First-principles data

With r²SCAN, we obtain for a Si dangling bond (backed by three Si) near the interface of SiO2 on Si(001) (model 3) (0.8 Å into the Si from interface 2, total charge -1, reaction: Si-H + H in a bond of the channel → bare Si + H2) (remark: one path at one site in one model; the bonds that change differ from those named; the same calculation in HSE06 missed its lab check) an energy of the transition state relative to the neutral dangling bond alone, H2 in the gas and an electron at the conduction edge of Si of 1.01 eV.

Calculations on an interstitial hydrogen atom ($\mathrm{H_{i}}$) in monoclinic ZrO$_{2}$ (charge -1, atom: Zr with 1 H at 2.00 Å and 7 O at 2.07 to 2.36 Å, 2.0 Å from the defect) with r²SCAN yield a net Bader charge on Zr in the ground state of 2.58 e and a Bader charge difference Δq of Zr (defective minus pristine crystal) of -0.08 e.

Calculations on Co(CO)$_{4}$* → Co(CO)$_{3}$* + CO* on Si/CoSi$_{2}$(111) (Si-terminated substrate, 16.1 added Si/nm²) (1.12 nm² cell) with harmonic transition-state theory on rev-vdW-DF2 (remark: this method missed its lab check on clean surfaces' barriers; the barrier may be too high, as the path starts above the reactants' lowest state) yield a log10 of the forward rate constant in s⁻¹ at 200 °C of 5.3, a log10 of the forward rate constant in s⁻¹ at 300 °C of 6.6, a log10 of the forward rate constant in s⁻¹ at 400 °C of 7.5, a log10 of the site-normalized backward rate constant in s⁻¹ at unit coverages, 300 °C of 12.1 and a base-10 logarithm of the reactive sticking coefficient at 300 °C of 0.0.

Calculations on the reaction Al(iPr-amd)(C2H5)2* → Al(iPr-amd)(C2H5)* + C2H5* on Al/Co-terminated CoAl(110) (iPr-amd: N,N'-diisopropylacetamidinate) with rev-vdW-DF2 (remark: the saddle has no imaginary mode on a rigid slab) yield a breaking Al-C bond distance at the TS of 2.33 Å, a net Bader charge of the adsorbate at the transition state of -0.12 e and a ΔZPE‡ (forward) of 0.05 eV.